At the HSE level, SnSTe (R-3m) shows a mean density of states in a window of roughly ±0.2 eV centred on E<sub>F</sub> of 0.179 states/eV per atom.
According to PET-OMat-S (machine-learned potential), Ag<sub>2</sub>B<sub>2</sub>SSe<sub>3</sub> (P1) (P1 ordered phase, 50% dissimilar pairs) has a polycrystalline transverse sound velocity of 2.064 km s⁻¹ and an elastic Debye temperature θ<sub>D</sub> of 260.8 K.